Calculated properties

| Formula | Symmetry | Case | Functional | Density of states within about 0.4 eV of the Fermi level [states/eV per atom] |
|---|---|---|---|---|
| ZrNiCu4 | F-43m | V substituting for Zr, 12.5% V | DFT (PBEsol) | 0.513 |